{"formula": "HgZnS2", "sg": "P3m1, no. 156", "xc": "SevenNet-0 (machine-learned potential)", "elastic constant C44 [GPa]": 16.55, "Poisson's ratio (Hill average)": 0.344, "longitudinal speed of sound in a polycrystal [km/s]": 3.654, "transverse speed of sound in a polycrystal [km/s]": 1.780, "elastic Debye temperature [K]": 207.9}
{"formula": "RuNi3Ge3Si", "sg": "Pm, no. 6", "case": "+2.4% biaxial strain in the (001) plane, other dimensions held", "xc": "r²SCAN+rVV10", "density of states within about 0.2 eV of the Fermi level [states/eV per atom]": 0.274}
{"formula": "B2PN", "case": "two-dimensional structure, +3% biaxial strain in its plane", "xc": "GFN1-xTB (tight binding)", "lowest optical phonon at the zone centre (negative if imaginary) [cm⁻¹]": -94.74}
{"formula": "TlTeCl", "case": "two-dimensional structure", "xc": "PBE", "electron affinity [eV]": 5.4}
{"formula": "AuCu", "sg": "Pm-3m, no. 221", "xc": "PBE+D3(BJ)", "density of states within about 0.2 eV of the Fermi level [states/eV per atom]": 0.322}
{"formula": "Al4P2AsSb", "sg": "P-42m, no. 111", "case": "-3.6% uniaxial strain along [110]", "xc": "PBE", "energy relative to the unstrained cell [meV/atom]": 10.76, "uniaxial stress, positive in tension [GPa]": -4.068}
{"formula": "SnSSe", "case": "two-dimensional structure, +1.2% biaxial strain in its plane", "xc": "HSE06", "remark": "doubtful", "ionization potential [eV]": 6.7}
{"formula": "TiTa2NbAl12", "sg": "Pmmm, no. 47", "xc": "PBE", "lattice constant a [Å]": 3.850, "lattice constant b [Å]": 7.703, "lattice constant c [Å]": 8.609, "density [g/cm³]": 5.375, "mean distance to the nearest neighbour [Å]": 2.720, "shortest distance from Ti to its first shell of neighbours [Å]": 2.707}